solid Zn(C11H22N2OPS)2 (C11H22N2OPS has SMILES CC(C)P([S-])(=NC(=O)N1CCCC1)C(C)C), molecular crystal, space group P$\bar{1}$, Z = 2 in the primitive cell by r2SCAN+rVV10//rev-vdW-DF2 (remark: the same calculation in rev-vdW-DF2 missed its lab check on differences between like compounds) -> static sublimation energy without vibrational contributions 208.1 kJ mol⁻¹, Δ$_{sub}$H at 298 K 203.5 kJ mol⁻¹